{"formula": "Ti2TaNbC4", "sg": "R-3m", "xc": "PBEsol+DMFT", "largest lasting moment of a d shell in the paramagnet [μB]": 0.080, "largest instantaneous moment of a d shell [μB]": 1.646}
{"formula": "LaRh2CoB", "sg": "P2/m", "case": "substitutional Zn on the Co site, site fraction 1/6", "xc": "PBEsol+DMFT", "largest lasting moment of a d shell in the paramagnet [μB]": 0.706, "largest instantaneous moment of a d shell [μB]": 1.486}
{"formula": "La2Mn3RhP4", "sg": "P-4m2", "case": "neutral P monovacancy (next to 4 Mn), 30-atom host supercell", "xc": "PBEsol+DMFT", "largest lasting moment of a d shell in the paramagnet [μB]": 3.137, "largest instantaneous moment of a d shell [μB]": 3.380}
{"formula": "Cs4CrTe4", "sg": "I-42m", "xc": "PBEsol+DMFT", "largest lasting moment of a d shell in the paramagnet [μB]": 2.595, "largest instantaneous moment of a d shell [μB]": 2.986}
{"formula": "MoSi2C3", "sg": "P63mc", "xc": "PBEsol+DMFT", "largest lasting moment of a d shell in the paramagnet [μB]": 0.162, "largest instantaneous moment of a d shell [μB]": 1.750}
{"formula": "MnPdO4", "sg": "C2/m", "xc": "PBEsol+DMFT", "remark": "not the ground state", "largest lasting moment of a d shell in the paramagnet [μB]": 2.944, "largest instantaneous moment of a d shell [μB]": 3.146}
{"formula": "HfZrCoAs", "case": "film, in (100) orientation,, slab thickness of about 10 Å, indexed in the ordered cell, As atoms nearest the surface replaced with P", "xc": "PBEsol+DMFT", "largest lasting moment of a d shell in the paramagnet [μB]": 0.111, "largest instantaneous moment of a d shell [μB]": 1.435, "mass enhancement of the quasiparticles": 1.074}
{"formula": "MnHg3Se4", "sg": "P-43m", "xc": "PBEsol+DMFT", "largest lasting moment of a d shell in the paramagnet [μB]": 4.546, "largest instantaneous moment of a d shell [μB]": 4.587}
{"formula": "Nb3CrAl2C2 (11-20) surface", "sg": "P3m1", "case": "4.6 Å slab", "xc": "PBEsol+DMFT", "largest lasting moment of a d shell in the paramagnet [μB]": 0.283, "largest instantaneous moment of a d shell [μB]": 1.912, "mass enhancement of the quasiparticles": 1.121}
{"formula": "Ti3RuZn2", "case": "film, in (101) orientation,, slab thickness ca. 9 Å, Miller indices {310} in the underlying cubic lattice, Zr substitution at the outermost Ti positions", "xc": "PBEsol+DMFT", "largest lasting moment of a d shell in the paramagnet [μB]": 0.566, "largest instantaneous moment of a d shell [μB]": 1.824, "mass enhancement of the quasiparticles": 1.311}
{"formula": "MnFe4B2P", "sg": "Fmmm", "xc": "PBEsol+DMFT", "largest lasting moment of a d shell in the paramagnet [μB]": 1.506, "largest instantaneous moment of a d shell [μB]": 2.347}
{"formula": "Fe3Ni", "sg": "Pm-3n", "xc": "PBEsol+DMFT", "largest lasting moment of a d shell in the paramagnet [μB]": 1.979, "largest instantaneous moment of a d shell [μB]": 2.466}
{"formula": "manganese ditelluride (MnTe2)", "sg": "P-3m1", "case": "substitutional vanadium on the Mn site, site fraction 1/9", "xc": "PBEsol+DMFT", "largest lasting moment of a d shell in the paramagnet [μB]": 3.316, "largest instantaneous moment of a d shell [μB]": 3.514}
{"formula": "BaRuP", "sg": "P4/nmm", "case": "(101) surface, 14.9 Å film", "xc": "PBEsol+DMFT", "largest lasting moment of a d shell in the paramagnet [μB]": 0.139, "largest instantaneous moment of a d shell [μB]": 1.429, "mass enhancement of the quasiparticles": 1.091}
{"formula": "wolframite-type nickel molybdate", "sg": "P2/c", "case": "substitutional Cd on the Ni site, site fraction 1/4", "xc": "PBEsol+DMFT", "remark": "not the ground state", "largest lasting moment of a d shell in the paramagnet [μB]": 1.837, "largest instantaneous moment of a d shell [μB]": 1.887}
{"formula": "CaRhBi (100) surface", "sg": "Pnma", "case": "3.6 Å slab", "xc": "PBEsol+DMFT", "largest lasting moment of a d shell in the paramagnet [μB]": 0.026, "largest instantaneous moment of a d shell [μB]": 1.078}